ferroelectric LiNbO3 (#161), Mn on the Nb site (Mn_{Nb})
functional: r²SCAN with HSE06 band edges
remark: less sure for a partly filled d or f shell; a charge may not be stable; the host's gap is unsure; this method missed its lab check
transition level above valence band (+2/+1): 1.14 eV
transition level below conduction band (+2/+1): 3.89 eV
transition level above valence band (+1/0): 1.36 eV
transition level below conduction band (+1/0): 3.67 eV
transition level above valence band (0/-1): 1.51 eV
transition level below conduction band (0/-1): 3.52 eV

zircon-type ZrSiO4, W on the Zr site (W_{Zr})
functional: DFT-HSE06
remark: spin-orbit coupling matters here, and is left out; less sure for a partly filled d or f shell; the host's gap may be too narrow
transition level above valence band (+2/+1): 2.54 eV
transition level below conduction band (+2/+1): 3.92 eV
transition level above valence band (+1/0): 3.97 eV
transition level below conduction band (+1/0): 2.49 eV

monoclinic HfO2, interstitial Si atom (Si_{i})
functional: r²SCAN with HSE06 band edges
remark: a lower state may be missing; the host's gap may be too narrow
transition level above valence band (0/-2): 4.99 eV
transition level below conduction band (0/-2): 0.69 eV

Al2SbAs (P-4m2), Ir on Al's site, an ordered alloy
functional: r²SCAN+rVV10 with HSE06 band edges
remark: spin-orbit coupling matters here, and is left out; less sure for a partly filled d or f shell; a charge may not be stable
transition level above valence band (+2/+1): 0.08 eV
transition level below conduction band (+2/+1): 1.25 eV
transition level above valence band (0/-1): 1.22 eV
transition level below conduction band (0/-1): 0.11 eV

amorphous MgSiO3 with one added Zn atom, mean over cells' lowest sites
functional: r²SCAN+rVV10 on r²SCAN geometries
remark: not checked against measurements; a learned potential made the glass
transition level above valence band (+2/0): 2.94 eV

Zn4SeS3 (P-43m), Si on Zn's site, an ordered alloy
functional: G₀W₀@r²SCAN + r²SCAN relaxation energies
remark: the host's gap may be too narrow; not converged with the cell's size; not checked against measurements
transition level above valence band (+2/0): 2.33 eV

MgZn3Se4 (P-43m), interstitial Ti, an ordered alloy
functional: r²SCAN with HSE06 band edges
remark: a lower state may be missing; less sure for a partly filled d or f shell; the host's gap may be too narrow
transition level above valence band (+2/+1): 1.58 eV
transition level below conduction band (+2/+1): 1.06 eV

monoclinic ZrO2 (P21/c), Mo on Zr's site, in its lowest form at each charge
functional: DD-r²SCAN
remark: not checked against measurements
transition level above valence band (+1/0): 2.92 eV
pressure coefficient of the transition level's height above the valence band (+1/0): 14 meV/GPa
pressure coefficient of the transition level's depth below the conduction band (+1/0): -12 meV/GPa

cubic Y2O3 (#206), Ge–H defect pair (Ge_{Y}–H_{i}), in its lowest form at each charge
functional: DD-r²SCAN
remark: the pair may not be bound; its two charges lie on unlike sites or axes; not checked against measurements
transition level above valence band (0/-2): 4.83 eV
pressure coefficient of the transition level's height above the valence band (0/-2): 11 meV/GPa
pressure coefficient of the transition level's depth below the conduction band (0/-2): 18 meV/GPa

diamond cubic Si (Fd-3m), Bi on Si's site next to a vacancy of Si, in its lowest form at each charge
functional: DFT-r2SCAN
remark: the spin is unsure
transition level above valence band (+1/0): 0.02 eV
pressure coefficient of the transition level's height above the valence band (+1/0): 0 meV/GPa
pressure coefficient of the transition level's depth below the conduction band (+1/0): -18 meV/GPa

MgZn7Se8 (F-43m), Pd on Mg's site, an ordered alloy
functional: r²SCAN with HSE06 band edges
remark: less sure for a partly filled d or f shell; the host's gap may be too narrow
transition level above valence band (+1/0): 0.67 eV
transition level below conduction band (+1/0): 1.83 eV
transition level above valence band (0/-1): 1.55 eV
transition level below conduction band (0/-1): 0.95 eV

Si2N2O (Cmc21), Al on Si's site next to P on Si's site, in its lowest form at each charge
functional: DFT-HSE06
remark: the pair may not be bound; not checked against measurements
transition level above valence band (0/-2): 5.36 eV
pressure coefficient of the transition level's height above the valence band (0/-2): 45 meV/GPa
pressure coefficient of the transition level's depth below the conduction band (0/-2): 13 meV/GPa

Mn on Pt's site in free-standing monolayer 1T-PtSe2
functional: rev-vdW-DF2
remark: such values missed their lab check
transition level above valence band (0/-1): 1.53 eV
transition level below conduction band (0/-1): -0.23 eV
transition level relative to the vacuum level (0/-1): -4.33 eV
transition level above valence band (-1/-2): 2.26 eV
transition level below conduction band (-1/-2): -0.96 eV
transition level relative to the vacuum level (-1/-2): -3.60 eV

rutile GeO2, O monovacancy (V_{O}), net spin 1 μB at charge +1 and 0 μB at charge 0
functional: DD-r²SCAN
remark: one charge is never the lowest (negative U)
transition level above valence band (+1/0): 3.25 eV
transition level below conduction band (+1/0): 1.75 eV

nearest-neighbor Cl_S–Cl_S pair on opposite sides of a free-standing 2H-WS2 monolayer
functional: r²SCAN+rVV10 + spin-orbit coupling
remark: such values missed their lab check
transition level above valence band (+2/+1): -0.02 eV
transition level below conduction band (+2/+1): 1.73 eV
transition level relative to the vacuum level (+2/+1): -5.74 eV
transition level above valence band (+1/0): 0.75 eV
transition level below conduction band (+1/0): 0.96 eV
transition level relative to the vacuum level (+1/0): -4.97 eV

InAl3As4 (P-43m), C on In's site, an ordered alloy
functional: DFT-HSE06
remark: this method missed its lab check
transition level above valence band (+1/0): 1.43 eV
transition level below conduction band (+1/0): 0.73 eV
transition level above valence band (0/-1): 1.76 eV
transition level below conduction band (0/-1): 0.40 eV

α-quartz SiO2 (P3221), Ga on Si's site next to S on O's site, in its lowest form at each charge
functional: DFT-HSE06
remark: not checked against measurements
transition level above valence band (0/-1): 2.80 eV
pressure coefficient of the transition level's height above the valence band (0/-1): 50 meV/GPa
pressure coefficient of the transition level's depth below the conduction band (0/-1): 55 meV/GPa

alpha-MoTe2, K on the Mo site (K_{Mo})
functional: DFT-HSE06
transition level above valence band (0/-1): 0.20 eV
transition level below conduction band (0/-1): 1.01 eV
transition level above valence band (-1/-2): 0.68 eV
transition level below conduction band (-1/-2): 0.53 eV

3C-GaP, Pt on the Ga site (Pt_{Ga}), in its lowest form at each charge
functional: DFT-HSE06
remark: the spin is unsure; not checked against measurements
transition level above valence band (0/-1): 0.92 eV
pressure coefficient of the transition level's height above the valence band (0/-1): -12 meV/GPa
pressure coefficient of the transition level's depth below the conduction band (0/-1): -8 meV/GPa

corundum-type Ga2O3, Ir on the Ga site (Ir_{Ga})
functional: r²SCAN with HSE06 band edges
remark: spin-orbit coupling matters here, and is left out; less sure for a partly filled d or f shell; the host's gap may be too narrow
transition level above valence band (+3/+2): 1.06 eV
transition level below conduction band (+3/+2): 3.58 eV
transition level above valence band (+2/+1): 1.62 eV
transition level below conduction band (+2/+1): 3.02 eV
transition level above valence band (+1/0): 2.52 eV
transition level below conduction band (+1/0): 2.11 eV
lab value: Ga2O3 (C2/m): defect level below the conduction band = 2.25 eV (single crystal, for Ir, deep donor, Ir3+/Ir4+, Ga(II) site, optical threshold, photoinduced IR absorption)

rhombohedral LaAlO3 (#167), La monovacancy (V_{La}), net spin 3 μB at charge 0 and 2 μB at charge -1
functional: DD-r²SCAN
remark: the spin is unsure
transition level above valence band (0/-1): 1.02 eV
transition level below conduction band (0/-1): 5.22 eV

wurtzite AlN, Au on the Al site (Au_{Al}), net spin 2 μB at charge 0 and 1 μB at charge -1
functional: HISS
remark: this method missed its lab check
transition level above valence band (0/-1): 2.36 eV
transition level below conduction band (0/-1): 4.26 eV

rutile SnO2 (#136), In–N defect pair (In_{Sn}–N_{O}), in its lowest form at each charge
functional: DFT-r2SCAN
remark: the pair may not be bound; its two charges lie on unlike sites or axes; not checked against measurements
transition level above valence band (+3/-1): 0.49 eV
pressure coefficient of the transition level's height above the valence band (+3/-1): -5 meV/GPa
pressure coefficient of the transition level's depth below the conduction band (+3/-1): 58 meV/GPa

O-site P in free-standing BiOCl single layer
functional: DFT-HSE06
remark: such values missed their lab check
transition level above valence band (+1/-1): 2.43 eV
transition level below conduction band (+1/-1): 1.34 eV
transition level relative to the vacuum level (+1/-1): -5.75 eV